With r²SCAN+rVV10, we obtain for a CrB-type NiB(010)/monoclinic ZrO2(110) stack a shortest nearest-neighbour distance across the interface of 1.98 Å and an interfacial dipole energy of 1.36 eV. With r²SCAN+rVV10, we obtain for a hexagonal Ru(0001)/rhombohedral NaNO3(0001) stack, coincidence cell 2 a shortest nearest-neighbour distance across the interface of 2.01 Å and an interfacial dipole energy of 0.509 eV. With r²SCAN+rVV10, we obtain for P-6m2 WN(10-12) on Cmc21 SrBi2Ta2O9(100) a shortest nearest-neighbour distance across the interface of 2.02 Å and an interfacial dipole energy of -1.64 eV. Calculations on a hexagonal TiSe(10-10)/tetragonal AlGaAs2(100) [zincblende (110)] stack with r²SCAN+rVV10 yield a shortest nearest-neighbour distance across the interface of 2.54 Å and an interfacial dipole energy of -0.850 eV. Calculations on a fcc Pd(111)/trigonal CaMg2N2(0001) stack with r²SCAN+rVV10 yield a shortest nearest-neighbour distance across the interface of 2.15 Å and an interfacial dipole energy of 2.23 eV. Calculations on Cmcm TiSi2(010) on Fm-3m Na2Se(110), fit 2 with r²SCAN+rVV10 yield a shortest nearest-neighbour distance across the interface of 2.44 Å and an interfacial dipole energy of 1.60 eV. Calculations on a tetragonal CuAl2(101)/6H SiC(10-10) stack with r²SCAN+rVV10 yield a shortest nearest-neighbour distance across the interface of 1.92 Å and an interfacial dipole energy of -0.428 eV. Calculations on a C40 NbGe2(0001)/cubic InAs(111)A stack with r²SCAN+rVV10 yield a shortest nearest-neighbour distance across the interface of 2.34 Å and an interfacial dipole energy of -0.364 eV. With r²SCAN+rVV10, we obtain for an α-Pt2Si(112)/cubic BP(110) stack a shortest nearest-neighbour distance across the interface of 2.25 Å and an interfacial dipole energy of 0.206 eV. Calculations on a fcc Pt(111)/rhombohedral B(10-11) stack with r²SCAN+rVV10 yield a shortest nearest-neighbour distance across the interface of 2.05 Å. Calculations on a hexagonal Hf5Ge3(0001)/fluorite CaF2(111) stack with r²SCAN+rVV10 yield a shortest nearest-neighbour distance across the interface of 2.15 Å and an interfacial dipole energy of 1.23 eV. With r²SCAN+rVV10, we obtain for Fm-3m Pd(111) on I41/amd ThSiO4(100) a shortest nearest-neighbour distance across the interface of 2.06 Å and an interfacial dipole energy of 0.443 eV. Calculations on a fluorite-type NiSi2(111)/rhombohedral Bi2Te2Se(0001) stack with r²SCAN+rVV10 yield a shortest nearest-neighbour distance across the interface of 2.92 Å and an interfacial dipole energy of 0.179 eV. Calculations on a cubic RuAl(100)/rhombohedral CuFeO2(01-12) stack with r²SCAN+rVV10 yield a shortest nearest-neighbour distance across the interface of 1.99 Å and an interfacial dipole energy of -0.416 eV. Calculations on a CsCl-type ThTe(111)/hexagonal WSe2(0001) stack with r²SCAN+rVV10 yield a shortest nearest-neighbour distance across the interface of 3.02 Å and an interfacial dipole energy of -1.40 eV. Calculations on a cubic ZrN(100)/cubic GaN(100) stack with r²SCAN+rVV10 yield a shortest nearest-neighbour distance across the interface of 2.23 Å and an interfacial dipole energy of -5.18 eV.